Calculated properties

r²SCAN ΔSCF on HSE06 geometries predicts that a Si atom (bonded to 3 O at 1.63 to 1.64 Å and 1 Si at 2.41 Å; 1.4 Å from the defect's centre; 2.6 Å into the amorphous SiO2 from the interface at the Si face (0001) of 4H-SiC) at an O vacancy (charge 0; 2.7 Å into the amorphous SiO2 from the interface at the Si face (0001) of 4H-SiC) in a stack of SiO$_2$ on the polar planes of SiC (4H polytype) (remark: atoms' shifts narrowly missed their lab check; one small model of the interface; the frozen core made Si's shifts 12% too large in test molecules) has a ΔBE (Si 2p, same atom, with defect minus without) of -0.70 eV.
PBEsol ΔSCF on r²SCAN+rVV10 geometries predicts that a C atom (in a molecule with no bond to the surface; bonded to H and 2 C; one of 5 alike) of intact adsorbed PhSH on a-SiO$_2$ (4.1 Si-CH$_3$/nm²) (surface concentration Γ = 0.69 nm⁻²) (remark: not checked against measurements; one small patch, and a learned potential made the glass) has a core-level C 1s binding-energy shift (relative to C bonded to H and 2 C in gaseous PhSH, a mean over 5 such atoms) of -1.16 eV.
transition-state theory on HSE06//r²SCAN+rVV10 with r²SCAN+rVV10's prefactor predicts that an isolated Os adatom on the bare AlN(10-10) surface (remark: the same calculation in r2SCAN+rVV10 missed its lab check on barriers; assumes that the spin changes freely along the path; functionals disagree on its spin; the prefactor is assumed, and may be tenfold off) has a jump rate per path along the easiest diffusion direction at 25 °C of 3.4e+06 s⁻¹, a jump rate per path along the easiest diffusion direction at 100 °C of 6.3e+07 s⁻¹, a jump rate per path along the easiest diffusion direction at 250 °C of 1.8e+09 s⁻¹ and a jump rate per path along the easiest diffusion direction at 400 °C of 1.1e+10 s⁻¹.
r²SCAN with semicore states gives an In atom (bonded to 6 O at 2.11 to 2.31 Å) in amorphous In-Ga oxide (In:Ga = 2:1) (defect-free, quenched sample 5) (remark: such values missed their lab check, which had only other elements; a learned potential made the glass) a ¹¹⁵In quadrupole coupling C_Q (eQV_zz/h) of 189 MHz.